First-principles data

Crystal & Space group & Theory & Result \\
\hline
CaZn2GaAl & I-4m2 & DFT (r2SCAN) & imaginary part of the interband dielectric function at 3 eV 18; imaginary part of the interband dielectric function at 5 eV 4.9 \\
Nb₁₀Ge₇ & P3̄1m & DFT (r2SCAN) & imaginary part of the interband dielectric function at 0.5 eV 74; imaginary part of the interband dielectric function at 0.75 eV 57; imaginary part of the interband dielectric function at 1 eV 42; imaginary part of the interband dielectric function at 1.25 eV 39; imaginary part of the interband dielectric function at 1.5 eV 28; imaginary part of the interband dielectric function at 2 eV 21 \\
Sr2Au2Pb & Cmmm & DFT (r2SCAN) & imaginary part of the interband dielectric function at 3 eV 6.3; imaginary part of the interband dielectric function at 5 eV 4.8 \\
Hf₄ZnGe & P4/mcc & DFT (r2SCAN) & imaginary part of the interband dielectric function at 0.5 eV 67; imaginary part of the interband dielectric function at 0.75 eV 35; imaginary part of the interband dielectric function at 1 eV 31; imaginary part of the interband dielectric function at 1.25 eV 27; imaginary part of the interband dielectric function at 1.5 eV 18; imaginary part of the interband dielectric function at 2 eV 14 \\
Zr₃TiN₄ & R3̄m & DFT (r2SCAN) & imaginary part of the interband dielectric function at 3 eV 1.1; imaginary part of the interband dielectric function at 5 eV 5.3 \\
Ni₆SnGe & P6̄m2 & DFT (r2SCAN) & imaginary part of the interband dielectric function at 0.5 eV 73; imaginary part of the interband dielectric function at 0.75 eV 40; imaginary part of the interband dielectric function at 1 eV 36; imaginary part of the interband dielectric function at 1.25 eV 46; imaginary part of the interband dielectric function at 1.5 eV 30; imaginary part of the interband dielectric function at 2 eV 18 \\
La₂Pd₃Ga₂ & Cmcm & DFT (r2SCAN) & imaginary part of the interband dielectric function at 3 eV 14; imaginary part of the interband dielectric function at 5 eV 6.8 \\
Ba₂PdGa₂ & C2/m & DFT (r2SCAN) & imaginary part of the interband dielectric function at 3 eV 8.5; imaginary part of the interband dielectric function at 5 eV 3.4 \\
Y₄AuC₂S & P6̄m2 & DFT (r2SCAN) & imaginary part of the interband dielectric function at 0.5 eV 3.9; imaginary part of the interband dielectric function at 0.75 eV 6.6; imaginary part of the interband dielectric function at 1 eV 5.7; imaginary part of the interband dielectric function at 1.25 eV 3.9; imaginary part of the interband dielectric function at 1.5 eV 11; imaginary part of the interband dielectric function at 2 eV 11 \\
BaFe2C2 & I4/mmm & DFT (r2SCAN) & imaginary part of the interband dielectric function at 0.5 eV 36; imaginary part of the interband dielectric function at 0.75 eV 29; imaginary part of the interband dielectric function at 1 eV 23; imaginary part of the interband dielectric function at 1.25 eV 18; imaginary part of the interband dielectric function at 1.5 eV 18; imaginary part of the interband dielectric function at 2 eV 13 \\
LaPtZn & Pnma & DFT (r2SCAN) & imaginary part of the interband dielectric function at 0.5 eV 77; imaginary part of the interband dielectric function at 0.75 eV 43; imaginary part of the interband dielectric function at 1 eV 41; imaginary part of the interband dielectric function at 1.25 eV 34; imaginary part of the interband dielectric function at 1.5 eV 20; imaginary part of the interband dielectric function at 2 eV 13 \\
Ba₂Ag₃In₆ & P6̄2m & DFT (r2SCAN) & imaginary part of the interband dielectric function at 3 eV 13; imaginary part of the interband dielectric function at 5 eV 3.2 \\